First-principles data

We ran r2SCAN on MoWGdB6 (space group Pmma) and found that its calculated band gap is 0.00 eV. We ran r2SCAN on Fe2Ca2O5 (space group Pmc21) and found that its largest atomic moment is 3.69 μB, its magnetisation is 0.00 T and its lead of parallel spins over the best other order is -304 meV per magnetic atom. In experiments on Fe2Ca2O5 (Pnma), the ordered moment is 4.5 μB (for Fe, 4.2 K). When SnAlTh2 (space group Fm-3m) is calculated with r2SCAN, the formation energy is -0.25 eV/atom. We ran PBE on Gd2RbAsS2 (space group P63/mmc) and found that its volume is 27.8 Å³/atom.